Calculated properties

Calculations on TiFePd2 [I4/mmm, no. 139] with PBEsol yield a longitudinal wave speed c_L in a polycrystal of 5.719 km/s, a v_t (polycrystal) of 3.072 km/s and a Debye temperature Θ_D from the average sound velocity of 425.2 K.